Computed values

Task: estimate the HSE06 result for indium at the iridium position in Ba₂IrO₄ in I4/mmm (on 1 of 5 sublattice sites).
Answer: substitution energy -2.6 eV

Q: What does LDA give for Fe₂Sn₁₃ in P1̄ (remark: doubtful: it includes the strain energy of another functional's geometry)?
A: The E_form is 0.0 eV per atom.

Q: What does PBEsol+DMFT give for CaCo₄Sn₆(001) in I4̄2m (thickness t = 4.6 Å)?
A: The largest local d moment surviving at long times in the paramagnet is 0.482 μB, the largest instantaneous d-shell magnetic moment is 1.431 μB and the quasiparticle mass enhancement 1/Z is 1.777.

Task: estimate the PBEsol result for a neutral interstitial fluorine atom in LiBaP in P6₃/mmc (24-site supercell, all Δμ = 0 relative to the elemental phases).
Answer: E_form -3.7 eV

Task: estimate the r2SCAN+rVV10 result for zinc at the nickel position in Cr₃Ni in Pm3̄n (on 1 of 8 sublattice sites).
Answer: substitution energy 0.3 eV

Q: What does PBEsol give for a neutral vacancy on the strontium sublattice (13-fold site) in Sr₂Au₃Bi in Fmmm (36-atom host supercell)?
A: The DOS near E_F (about ±0.4 eV) is 0.308 states/eV per atom.

Task: estimate the HSE12 result for Pd₅Sn(110) in C2/m (thickness t = 10.8 Å) (remark: doubtful: it includes the strain energy of another functional's geometry).
Answer: surface formation energy 1.4 J/m^2

Task: estimate the PBEsol result for neutral tungsten on the molybdenum site in NbWMo₂Si₈ in I4/mmm (24-atom host supercell).
Answer: DOS near E_F (about ±0.4 eV) 0.231 states/eV per atom

Task: estimate the HSE06 result for Sc₄SbTeS₂ in P2/m.
Answer: bulk modulus 86 GPa

Task: estimate the r2SCAN+rVV10 result for a neutral interstitial lithium atom in BaAl₂S₂Se₂ in Cccm (42-site supercell, all Δμ = 0 relative to the elemental phases) (remark: doubtful: it includes the strain energy of another functional's geometry).
Answer: E_form 0.7 eV

Task: estimate the SG4 result for Au₄InSi(100) in P1̄ (thickness t = 4.5 Å) (remark: doubtful: it includes the strain energy of another functional's geometry).
Answer: surface formation energy 0.8 J/m^2

Task: estimate the EAM (force field) result for CoPt₂Cu in R3̄m.
Answer: average volume per atom 13 Å^3/atom